DFT results

The reaction O-SiCl3* + H2O2 → O-SiCl2(OOH)* + HCl (co-reactant's ligand exchange; following O-H* + SiCl4 → O-SiCl3* + HCl; the grafted Si is bonded to one O of the surface) on (101)-oriented alpha-cristobalite SiO2 with a silanol number of 4.9 OH/nm2 (all single silanols) (in-plane supercell area of 1.63 nm²) was studied in r²SCAN+rVV10, where its length of the new silicon–oxygen bond in the reaction product equals 1.66 Å and its length of the new hydrogen–oxygen bond in the reaction product equals 0.96 Å.